First-principles data

rhombohedral ordered Zn0.5Cd0.5SnO3 [R3, rhombohedral] | GGA-PBEsol (remark: doubtful) | static k value: 15.5
monoclinic ZrMgK2SeS3 [Pm, monoclinic] | GGA-PBEsol (remark: doubtful) | static k value: 25.2
RbBaRhF6 [F-43m] | GGA-PBEsol | static k value: 14.4
triclinic ordered Mg0.5Zn1.5GaPN4 [P1, triclinic] | GGA-PBEsol | static k value: 10.0
MgLaCuP2 [P3m1] | GGA-PBEsol (remark: doubtful) | static k value: 21.9
cubic Li2S | GGA-PBEsol | static k value: 7.4
monoclinic Li2MgSiSe3S [Cm, monoclinic] | GGA-PBEsol | static k value: 7.4
rhombohedral ordered Sr0.5Ca0.5TiF6 [R-3m, rhombohedral] | r²SCAN+D3(BJ)-ATM | static k value: 31.4
rhombohedral BiCa2SbO6 [R-3, rhombohedral] | GGA-PBEsol | static k value: 22.7
CsLiCdO2 [C2/m] | GGA-PBEsol | static k value: 11.4
tetragonal ordered Mg0.5Hg0.25Zn0.25Se [I-42m, tetragonal] | GGA-PBEsol (remark: doubtful) | static k value: 10.7
monoclinic V2CdCaO7 [C2, monoclinic] | r²SCAN+D3(BJ) | static k value: 10.2